Calculated properties

* tetragonal MgScZr$_2$C (#123), In-for-Mg substitution, site fraction 1/8: DFT-LDA (remark: doubtful: it includes the strain energy of another functional's geometry) substitution energy E$_{sub}$ -1.7 eV
* cubic yttrium hexaboride (#221), Ba-for-Y substitution, site fraction 1/4: DFT (r2SCAN) substitution energy E$_{sub}$ -0.2 eV